Computed values

WC predicts that Ta2ZrSi9C12 (space group P31m) (remark: doubtful: it includes the strain energy of another functional's geometry) has a ΔE_f of -0.07 eV/atom.

PBE gives Ti2FeO4 (space group Fd-3m) (remark: doubtful: it includes the strain energy of another functional's geometry) a ΔE_f of -2.49 eV/atom.

PBE+D3(BJ) gives Sb4AsTe4Br (space group Cm) a ΔE_f of -0.13 eV/atom.

rSCAN predicts that gallium antimonide (GaSb) (remark: doubtful: it includes the strain energy of another functional's geometry) has a ΔE_f of -0.24 eV/atom. When it is measured, the formation enthalpy is -41.86 kJ/mol (298 K).

LDA predicts that Cu3Ni2 (space group C2/m) (remark: doubtful: it includes the strain energy of another functional's geometry) has a ΔE_f of 0.02 eV/atom.

SevenNet-l3i5 (machine-learned potential) gives SnAuCu (space group I4/mmm) a ΔE_f of -0.10 eV/atom.

PBEsol predicts that beta-antimony(III,V) oxide (space group C2/c) has a ΔE_f of -1.41 eV/atom. When Sb2O4 (phase not stated) is measured, the formation enthalpy is -895 kJ/mol, or -1.55 eV/atom (298 K).

PBEsol predicts that ordered W0.6Mo0.4Si2 (space group C2/m) has a ΔE_f of -0.50 eV/atom.

PBEsol gives Ga4Ni3 (space group C2/m) a ΔE_f of -0.32 eV/atom.

SevenNet-l3i5 (machine-learned potential) gives La3AlGa2O9 (space group P-3m1) a ΔE_f of -2.85 eV/atom.

PBE+D3(BJ) gives In6TeSe2S3 (space group Cm) a ΔE_f of -0.49 eV/atom.

PBE gives Ga3P2As (space group P3m1) a ΔE_f of -0.39 eV/atom.

SevenNet-0 (machine-learned potential) predicts that L12 PdCo3 has a ΔE_f of 0.06 eV/atom.

TPSS predicts that CdIrLa (space group P-62m) (remark: doubtful: it includes the strain energy of another functional's geometry) has a ΔE_f of -0.47 eV/atom.

MACE-MPA-0 (machine-learned potential) gives Sn4Ag3Cu2Ni3 (space group P2/m) a ΔE_f of 0.00 eV/atom.

PET-OMat-S+D3(BJ) (machine-learned potential) predicts that InGaAlN3 (space group Cm) has a ΔE_f of -0.67 eV/atom.

PET-OMAD-S (machine-learned potential) predicts that ordered Sr0.5Ca0.5S0.5Te0.5 (space group R3m) has a ΔE_f of -1.91 eV/atom.

LDA predicts that MoReS4 (space group Cc) (remark: doubtful: it includes the strain energy of another functional's geometry) has a ΔE_f of -0.86 eV/atom.

SevenNet-l3i5 (machine-learned potential) predicts that ordered GeSe0.5Te0.5 (space group Cm) has a ΔE_f of -0.16 eV/atom.

LDA predicts that SnTl2F6 (space group P-3m1) (remark: doubtful: it includes the strain energy of another functional's geometry) has a ΔE_f of -2.35 eV/atom.

r2SCAN predicts that TiGeN2O (space group Cm) (remark: doubtful: it includes the strain energy of another functional's geometry) has a ΔE_f of -1.32 eV/atom.

MACE-MPA-0+D3(BJ) (machine-learned potential) gives ordered BiSbS1.5Te1.5 (space group C2/m) a ΔE_f of -0.28 eV/atom.

r2SCAN+D3(BJ) predicts that ordered In0.5Ga0.5Se (space group P63mc) (remark: doubtful: it includes the strain energy of another functional's geometry) has a ΔE_f of -0.65 eV/atom.

MACE-MPA-0 (machine-learned potential) gives PbSnMg4P4 (space group I-42m) a ΔE_f of -0.28 eV/atom.